{"compound": "MgGeO2", "space_group": "C2/m", "system": "5 GPa", "method": "LDA", "computed band gap [eV]": 2.1}
{"compound": "Pt-Ru-Ni compound PtRu2Ni", "space_group": "P-6m2", "method": "r2SCAN", "computed band gap [eV]": 0.0}
{"compound": "ferroelectric LiTaO3", "method": "HSE06", "computed band gap [eV]": 5.4, "experiment": "band gap 4.7 eV"}
{"compound": "magnesium cadmium zinc oxide (MgCd3Zn4O8)", "space_group": "Cm", "method": "HSE06", "computed band gap [eV]": 2.0}
{"compound": "In3AlPSb3", "space_group": "R3m", "method": "PBEsol", "computed band gap [eV]": 0.0}
{"compound": "I-AuBr", "space_group": "I41/amd", "system": "-1% biaxial strain in the (110) plane", "method": "PBEsol+D3(BJ)", "computed band gap [eV]": 1.6}
{"compound": "indium strontium niobium oxide (InSr2NbO6)", "space_group": "P4/mmm", "method": "HSE06@PBE", "computed band gap [eV]": 2.0}
{"compound": "TiO2", "space_group": "P6222", "method": "PBEsol", "computed band gap [eV]": 3.3, "experiment": "TiO2 (phase not stated): band gap 3.0 eV (298 K)"}